Formula	Space group	Functional	Remark	Highest-frequency Γ mode without LO–TO splitting [cm^-1]
In2AlAs3	P3m1, No. 156	SevenNet-l3i5 (machine-learned potential)	without LO-TO splitting	320
Mg4CdO5	I4/mmm, No. 139	SevenNet-l3i5 (machine-learned potential)	without LO-TO splitting	614